We ran r²SCAN on chalcopyrite AgGaSe<sub>2</sub> (uniaxial [110] strain of +1.6%) and found that its lowest optical phonon at the zone centre (negative if imaginary) is 24.44 cm⁻¹.
We ran r²SCAN on TiAuAl<sub>2</sub> [P4/mmm, No. 123] and found that its phonon-limited resistivity at 300 K is 12.7 μΩ cm.